First-principles data

crystal  space group  theory  band edge's slope at 300 K (valence edge at a fixed lattice) [meV/K]  band edge's zero point shift (valence edge at a fixed lattice) [meV]  band edge's shift at 300 K (valence edge at a fixed lattice) [meV]
SnCuLa3Se7  P63  r2SCAN  0.25  45  97
orthorhombic Ta<sub>3</sub>N<sub>5</sub>  -  r2SCAN  0.06  83  90